[r2SCAN on HSE06 geometries] tetragonal SrTiO₃, Mo dopant on a Ti site (Mo_Ti), charge 0, spin 1, about C4h symmetry, nucleus: Ti with 6 O at 1.88 to 1.99 Å, 3.9 Å from the atom with the most spin, mean of 2 alike (remark: hardly checked against measurements for such a metal; much of the isotropic part may be the PAW potential's error; some of the distortion may be the host's own; the orbital term is left out, and may be large; in a test radical the isotropic part was over 25% off the all-electron value): ⁴⁷Ti isotropic hyperfine coupling constant = 1.15 MHz
[r2SCAN ΔSCF on r2SCAN+rVV10 geometries] bare W(110), C atom (bonded to H, 2 C and Mo, and to W of the surface; C-C 1.45 to 1.53 Å, C-Mo 2.32 Å, C-surface W 2.33 Å) of intact adsorbed Mo(C6H6)2, coverage 0.88 per nm² (remark: its lab check passed, but had no case like this; partly dissociated, with a bond stretched by over 18%): C 1s BE (vs. EF, one-point calibration to experiment) = 284.25 eV
[PBEsol at r2SCAN's lattice] BN (F-43m), native B interstitial (Bᵢ), charge -1, Cs but nearly C2v symmetry, local vibrational mode: the 3rd highest of 3: vibrational frequency in the harmonic approximation = 1460 cm^-1
[HISS] O vacancy near the interface of SiO₂ on the (0001) and (000-1) faces of 4H-SiC, 1.2 Å into the amorphous SiO2 from interface 2, the C face, (000-1), of 4H-SiC against SiO2, total charge 0, reaction: Si-Si + H2O → Si-OH + H-Si (remark: one path at one site in one model; not checked against measurements): initial-state energy relative to the isolated neutral site and gas-phase H₂O = -0.37 eV, formation energy of the final state from the neutral site and gas-phase H₂O = -2.90 eV
[HSE06] molybdenite (MoS₂) (P6₃/mmc), P–O defect pair (P_S–O_S), 2H polytype, at the measured lattice, charge -1, C3v symmetry, local vibrational mode: the highest of 3: vibrational frequency in the harmonic approximation = 567 cm^-1
[rev-vdW-DF2] bare RuAl(110), ordered monolayer of the sulfonic acid C6H6O3S (R-SO3H → RSO3* + ½ H2, R = phenyl), 3.99 molecules per nm², 2 per cell (remark: r2SCAN+rVV10's magnetism here may be an artefact): mean count of surface attachment bonds = 3 per molecule, average adsorbate–substrate bond length d(O–Al) = 2.10 angstrom, average adsorbate–substrate bond length d(O–Ru) = 2.24 angstrom
[harmonic transition-state theory on optB88-vdW//rev-vdW-DF2] conversion of adsorbed Mo(NH)I to adsorbed Mo(HI)N on Mo/N-terminated β-Mo₂N(001) (remark: the same calculation in rev-vdW-DF2 missed its lab check on barriers; the program warned about an electronic state; a lower path, on which other bonds change too, may exist): log10 of the forward rate constant in s⁻¹ at 200 °C = -17.6, log10 of the forward rate constant in s⁻¹ at 300 °C = -12.2, log10 of the forward rate constant in s⁻¹ at 400 °C = -8.4
[LAK on r2SCAN geometries] In-Ga-Zn oxide (amorphous, 1:2:1 metal atomic ratio), O atom (neighbours Ga at 1.83 Å (which has 4 O), Ga at 1.90 Å (5 O), Zn at 2.02 Å (3 O); 3.66 Å from the defect) at an O vacancy holding one H (charge -1; as H on metal; the missing O was bonded to 1 In, 1 Ga and 1 Zn; nearest metals Ga at 1.8 Å, Zn at 2.1 Å, In at 2.6 Å, Zn at 3.0 Å and Ga at 3.2 Å) (remark: such values missed their lab check; a learned potential made the glass; it may ionize in a larger cell; metals trap two of the electrons, and in HSE06 such forms are almost never as stable as charge +1; the sign means little, as η is near 1): nuclear quadrupole coupling constant C_Q of ¹⁷O = -3.66 MHz, electric field gradient asymmetry parameter = 0.89
[DD-PBE0 on r2SCAN geometries] single interstitial Co atom in a-TiSi₂O₆, defect charge +2, EF at mid-gap, mean over cells (lowest-energy site in each) (remark: not checked against measurements; a learned potential made the glass; the glass settled further in some cells): solution energy relative to a free Co atom = -4.66 eV
[B3LYP-D4/C-PCM] first intermediate in the aqueous cleavage of the Zr-O bond of Zr(OSiH3)2(OH)-OSiH3 (a cluster model of a silicate of Zr) by HCl, 3 further explicit waters, etchant at 1 mol/L, its parts already together, a path on which the metal first binds the new group; at this point: with the bond whole and a new group other than water on the metal: Zr(central)–O(leaving) bond length = 1.993 angstrom, Zr–Cl bond distance (new bond) = 2.577 angstrom, angle subtended at the central atom by the added group and the leaving group = 91 deg
[r2SCAN] RhSi (Pnma), dissolved Sb, rich limits set by the pure elements or spontaneous vacancies, ignoring other compounds (remark: not checked against measurements): Q_int (equilibrium, Rh-rich, from the most stable site) = 6.49 eV, Q_int (equilibrium, Si-rich, from the most stable site) = 4.80 eV
[r2SCAN] bixbyite In2O3 (Ia-3), Zn on In's site next to a vacancy of In, on the In site with 6 O neighbours at a mean 2.18 Å and the In site with 6 O neighbours at a mean 2.19 Å, net spin 0 μB at charge -2 and 1 μB at charge -3, in a metastable form at charge -2 (remark: one charge is never the lowest (negative U); a lower electronic state was found; the pair isn't bound at some charges; one vibration describes it poorly; such barriers missed their lab check, and real ones can be far lower): electron capture barrier Eb (classical, CCD, initial charge state q = -2) = 1.00 eV
[PBE0-D3(BJ)/SMD//B3LYP-D4] aqueous cleavage of the Si-O bond of Si(C₂H₅)(CH₃)₂-OSiH₃ (a cluster model of a silylated oxide or low-k film) by water, adduct-free direct route in pure H₂O, 3 explicit waters in addition to the reactants (remark: this method missed its lab check; the change with temperature is unreliable): log10(k_Eyring/s⁻¹) per bond at 80 °C in pure water = -8.5, log10(k_Eyring/s⁻¹) per bond at 160 °C in pure water = -5.9
[r2SCAN+rVV10] a shorted capacitor of polar (Pca21) Hf0.5Zr0.5O2 (001) between Mo(110) electrodes, 8 cation planes thick, ordered alloy, bcc Mo strained to fit the film, abrupt single-domain model, polarization counted from cubic fluorite, with Ru in place of the metal of the electrode's first plane at its top interface, polarized away from the top interface (remark: not checked against measurements): zero-field out-of-plane polarisation of the structure at the film centre, referenced to the cubic fluorite phase = 50.9 μC/cm2, dielectric displacement at the film centre = 49.9 μC/cm2, out-of-plane lattice strain in the center of the film relative to bulk under the same in-plane strain = 0.1 %, mean bulk cation–anion polar displacement along the out-of-plane direction = 0.29 angstrom
[ωB97X-D3(BJ)] the gas-phase protolysis GeCl4 + (CH3)3CNH2 → GeCl3NHC(CH3)3 + HCl: interatomic distance R(Ge-N) of the newly created bond in the first product = 1.79 angstrom, Mayer bond order (MBO) of the newly formed Ge–N bond in the first product = 1.13, Hirshfeld charge of Ge in the first product = 0.45 e, distance between the newly bonded H and Cl atoms in the second product = 1.28 angstrom, BO_Mayer(H–Cl) of the new bond in product 2 = 0.99
[transition-state theory on RPBE with r2SCAN+rVV10's prefactor] a single Os adatom at a B step (with a triangular microfacet) of Os(0001) (remark: the same calculation in r2SCAN+rVV10 missed its lab check on barriers; the prefactor is assumed, and may be tenfold off): step-edge exchange rate per path for adatom descent at 25 °C = 0.00069 s⁻¹, step-edge exchange rate per path for adatom descent at 100 °C = 1.0 s⁻¹, step-edge exchange rate per path for adatom descent at 250 °C = 4100 s⁻¹, step-edge exchange rate per path for adatom descent at 400 °C = 410000 s⁻¹
[r2SCAN+rVV10] vacuum-separated HfO₂ (101) slab containing 8 cation planes and constructed from the non-centrosymmetric orthorhombic structure (space group Pca2_1), c-axis polarization, substitution of 2 Cl for one O on both sides of the slab (1 per side, cell area 36 Å²) (remark: not checked against measurements; it may have no barrier to the lower form; only metastable): relative change in interlayer spacing from the bulk value for cation layers 1 and 2 (layer 1 at the positive face of the polarisation) = -11.8 %, relative change in interlayer spacing from the bulk value for cation layers 2 and 3 (layer 1 at the positive face of the polarisation) = 4.0 %, relative change in interlayer spacing from the bulk value for cation layers 3 and 4 (layer 1 at the positive face of the polarisation) = 3.3 %, relative change in interlayer spacing from the bulk value for cation layers 4 and 5 (layer 1 at the positive face of the polarisation) = 1.5 %, relative change in interlayer spacing from the bulk value for cation layers 5 and 6 (layer 1 at the positive face of the polarisation) = 0.3 %, relative change in interlayer spacing from the bulk value for cation layers 6 and 7 (layer 1 at the positive face of the polarisation) = 5.9 %
[r2SCAN ΔSCF] cubic Y₂O₃, Zr–Hf defect pair (Zr_Y–Hf_Y), charge 0, on the Y site with 6 O at 2.25 to 2.33 Å, atom: O with 1 Hf at 2.02 Å and 2 Y at 2.24 to 2.31 Å, 2.0 Å from the defect (remark: such values missed their lab check): EB(O 1s) − EB(O 1s, perfect crystal) = -0.17 eV, initial-state component of the oxygen 1s XPS chemical shift, referenced to the defect-free host = -0.01 eV, final-state contribution to the O 1s core-level shift relative to the perfect crystal = -0.16 eV
[r2SCAN] 4H-SiC, H–vacancy defect pair (Hᵢ–V_Si), ground-state structure at each charge state q (remark: not checked against measurements): relaxation volume ΔV_rel of the -2 charge state, Fermi energy at the valence band edge = 3.8 Å^3, relaxation volume in charge state -2 with the Fermi level at the conduction band minimum = 3.1 Å^3, dΔE_f/dε for (001) in-plane biaxial strain (positive in tension), q = -2, εF = 0 at the VBM = -13 meV/%, lowest slope of formation energy vs. tensile strain among defect orientations, uniaxial stress along [100], charge -2, Fermi level at the valence band maximum = -21 meV/%, maximum strain derivative of the defect formation energy over orientations, uniaxial tension along [100], charge state -2, Fermi level at the VBM = 15 meV/%
[ωB97M-V//ωB97X-D3(BJ)] the gas-phase dissociative electron attachment e⁻ + NbPhF4 → NbF4 + Ph⁻ (remark: not checked against measurements): Eth (thermochemical, 0 K) = 1.65 eV
[r2SCAN] amorphous In-Ga-Zn oxide (In:Ga:Zn = 1:1:4), O atom (bonded to 2 In and 2 Zn; 2.98 Å from the defect) at an O vacancy with one H 3.6 Å away (charge -1; as H on metal; the missing O was bonded to 2 In and 2 Zn; the metals nearest to the vacant site are In at 1.8 Å, In at 2.1 Å, Zn at 2.3 Å, Zn at 2.4 Å and In at 3.5 Å) (remark: not checked against measurements; a learned potential made the glass; it may ionize in a larger cell; metals trap two of the electrons, and in HSE06 such forms are almost never as stable as charge +1; without the cell's charged background, about 0.2 eV higher per unit of positive charge; with the core hole its sign may differ): initial-state O 1s core-level shift (CLS) from the mean O binding energy in the defect-free film = -0.56 eV, initial-state chemical shift of the O 1s XPS binding energy from the same atom's defect-free value = 0.09 eV
[r2SCAN+rVV10] organosilicate glass (SiCOH) with one methyl group to each Si (modelled as Si22C22O33H66), reaction Si-O + CH3OH → Si-OCH3 + H-O of one molecule with one Si-O bond, at one 1.62 Å bond picked as typical, with the attacked Si bonded to 3 O and 1 C, and the leaving O to 2 Si at an angle of 132° to the bond, at the transition state (remark: the glass is a bond-switching model): imaginary normal-mode frequency with the remainder of the glass matrix immobilized = 782 cm^-1, distance between the attacked Si and the leaving O = 1.92 angstrom, distance from the molecule-derived O to the attacked Si site = 1.80 angstrom, separation between the incoming molecule's O and the transferred H = 1.15 angstrom, distance between the leaving O and the transferred H = 1.26 angstrom
[ωB97M-V/SMD//B3LYP-D4 with no outer waters] [Sb(C₂O₄)(OH)₄]⁻ anion in water, octahedral, singlet, ligand bound by 2 carboxyl O; ligand, in any protonation state: oxalate: E_HOMO = -10.378 eV, orbital energy of the possibly diffuse LUMO = 0.201 eV, continuum solvation energy = -273.4 kJ/mol, dipole moment relative to the centre of mass = 12.22 D
[rev-vdW-DF2//r2SCAN+rVV10] Cu(110) at zero adsorbate coverage, etch step CHF3(g) → CHF2 (on 2 Cu) + F (on 2 Cu) (CHF3 breaking its C-F bond), cell area 1.08 nm² (remark: not checked against measurements): ΔE_ads before reaction (negative if bound) = -0.13 eV, ΔE_rxn (separated reactants → product) = -0.26 eV
[ωB97M-V/SMD//B3LYP-D4] W–N bond cleavage in WO₂(OH)-NHWO₂OH (a cluster model of an oxidized tungsten nitride surface) by HCl in aqueous solution, route starting with metal binding of the new group, in 1 M pre-associated etchant with 3 extra explicit solvent waters (remark: this method missed its lab check; includes the metal's uptake of water; the metal may hold too few waters; forms with a further bridge, which can be much lower, were left out): electronic complexation energy (reactant complex minus separated reactants) = -127.8 kJ/mol, Eel(TS1, W-Cl formation) − Eel(separated reactants) = -110.1 kJ/mol, electronic energy, with respect to the isolated reactants, of the intermediate with the bond unbroken and a new group other than H2O bound to the metal centre = -139.1 kJ/mol, electronic energy ΔE of the second TS (rupture of the W–N bond) measured from the separated reactants = -107.9 kJ/mol, electronic energy ΔE of the product complex referenced to the free reactants = -182.2 kJ/mol
[r2SCAN] Ru₂Al₃ (I4/mmm), Fe diffusing by the vacancy mechanism, substituting for Al, as a complex with a vacant Al site (remark: this method missed its lab check; an upper bound): diffusion activation energy at constant vacancy concentration = 0.83 eV
[rev-vdW-DF2] SiHI₂ adsorbed on the Si-terminated (111) face of C54-type TiSi₂ after preadsorption of 5.9 I atoms per nm², A = 1.36 nm² (remark: the surface itself rearranges; the layer rearranges into a higher form than its reference, and a lower one may exist; the layer has a lower arrangement that the search missed): net Bader charge of the adsorbate = -0.11 e, ΔWF on adsorption = 0.09 eV, wavenumber of the stiffest harmonic adsorbate mode = 2135 cm^-1
[G0W0 from r2SCAN + r2SCAN relaxation energies] HfZrO4 (P-1), Pt on Hf's site, an ordered alloy (remark: spin-orbit coupling matters here, and is left out; less sure for a partly filled d or f shell; the carriers may be the host's own; a charge may not be stable; the host's gap may be too narrow; not converged with the cell's size; not checked against measurements): trap level Et − Ev (2+/+) = 0.24 eV
[PBEsol on HSE06 geometries] HfSiO₄ (I4₁/amd), vacancy–Ti defect pair (V_O–Ti_Hf), charge +1, spin 1/2, about Cs symmetry, nucleus: O with 1 Si at 1.62 Å, 1 Ti at 2.07 Å and 1 Hf at 2.29 Å, 2.07 Å from the atom with the most spin, mean of 2 alike (remark: the sign means little, as η is near 1): ¹⁷O quadrupolar coupling constant CQ = -2.86 MHz
[LAK on r2SCAN geometries] 4H polytype of SiC (P6₃mc) with vanadium substituted for 6.25% of its silicon atoms (3.0×10²¹ dopants per cm³), periodic array of neutral dopants, site beside 4 C (quasi-cubic), at the undoped r2SCAN lattice, no spin-orbit coupling (remark: not checked against measurements): calculated mean energy of the second-lowest majority-spin in-gap impurity band relative to the VBM = 1.85 eV, calculated lowest energy of the second-lowest majority-spin impurity band in the forbidden gap, measured from the valence-band maximum = 1.52 eV, calculated top edge of the second-lowest spin-majority impurity band in the band gap relative to the valence band maximum = 2.01 eV, occupancy of the second-lowest majority-spin band of impurity states in the forbidden gap = 11 %, share on V of the second-lowest majority-spin impurity band in the gap = 83 %, contribution from atoms neighbouring the V impurity to the second-lowest-lying majority-spin defect band in the gap = 5 %
[HSE06 on r2SCAN geometries] amorphous In-Ga oxide (In:Ga = 2:1), 48 In atoms, defect-free, quenched sample 4 (remark: such values missed their lab check, which had only other elements; a learned potential made the glass): avg. ¹¹⁵In QCC magnitude (C_Q, all sites) = 225 MHz, mean abs(C_Q) of ¹¹⁵In (17 sites, In–O CN = 5) = 262 MHz, mean abs(C_Q) of ¹¹⁵In (27 sites, In–O CN = 6) = 200 MHz, mean abs(C_Q) of ¹¹⁵In (4 sites, In–O CN = 7) = 233 MHz
[r2SCAN+rVV10] wurtzite-phase Al₀.₇₅Sc₀.₂₅N in which arsenic occupies 2.08% of the anion positions, 0 GPa, one Al₃₆Sc₁₂N₄₇As quasirandom supercell, spatially uniform +P to −P switching through P6_3/mmc (remark: this method missed its lab check; real films switch at far lower fields): intrinsic coercive field from the maximum slope of the switching path, forward = 19.7 MV/cm, ideal coercive field from the steepest point of the switching energy profile, backward = 19.1 MV/cm